Calculated properties

r2SCAN+rVV10 run on AgZnInTe3 (Cm), (112) surface, ending in AgZnInTe3 over AgZnInTe3, from the bulk band edges finished: E_vac − E_CBM = 4.24 eV
r2SCAN run on BaV6O11 (P63/mmc), (10-11) surface, ending in O over half a plane of O and V finished: WF = 5.20 eV